Si, Hf_i, charge 0, spin 1, about C3v symmetry, nucleus: Si with 4 Si at 2.35 to 2.36 Å, 5.95 Å from the atom with the most spin, mean of 6 alike; r²SCAN on HSE06 geometries (remark: the ground state is unsure; sensitive to the k-mesh; the isotropic part lacks core polarization); isotropic ²⁹Si hyperfine coupling a -7.02 MHz; axial ²⁹Si hyperfine coupling b (A∥ = a + 2b) -0.44 MHz
sinoite (Si2N2O), nearest-neighbor H_i–P_Si pair, charge -1, spin 1/2, about C1 symmetry, nucleus: Si with 1 O at 1.64 Å and 3 N at 1.70 to 1.72 Å, 2.73 Å from the atom with the most spin; r²SCAN on HSE06 geometries (remark: this charge is never the stable one; the isotropic part lacks core polarization); isotropic ²⁹Si hyperfine coupling a -20.8 MHz; axial ²⁹Si hyperfine coupling b (A∥ = a + 2b) -1.80 MHz
alpha-quartz SiO2, Pt_Si, charge 0, spin 1, about C2 symmetry, nucleus: Si with 4 O at 1.60 to 1.62 Å, 3.3 Å from the atom with the most spin, mean of 2 alike; DD-PBE0 on HSE06 geometries (remark: the isotropic part lacks core polarization); isotropic ²⁹Si hyperfine coupling a 4.09 MHz; axial ²⁹Si hyperfine coupling b (A∥ = a + 2b) -0.46 MHz
4H-SiC, nearest-neighbor Va_Si–F_C pair, 4H polytype, charge 0, spin 1/2, on the hexagonal site of C and the quasi-cubic site of Si, about C1 symmetry, nucleus: Si with 4 C at 1.83 to 1.90 Å, 1.83 Å from the atom with the most spin, the highest in isotropic coupling's size of 3 such; DD-PBE0 on HSE06 geometries (remark: the isotropic part lacks core polarization); isotropic ²⁹Si hyperfine coupling a 28.3 MHz; axial ²⁹Si hyperfine coupling b (A∥ = a + 2b) 0.82 MHz
β-Si3N4, nearest-neighbor O_i–Si_N pair, charge 0, spin 1/2, on the N site with 3 Si at a mean 1.74 Å, about C1 symmetry, nucleus: Si with 3 N at 1.75 to 1.78 Å and 1 Si at 2.27 Å, 2.27 Å from the atom with the most spin; HSE06 (remark: this charge is never the stable one; the isotropic part lacks core polarization); isotropic ²⁹Si hyperfine coupling a 32.7 MHz; axial ²⁹Si hyperfine coupling b (A∥ = a + 2b) 2.76 MHz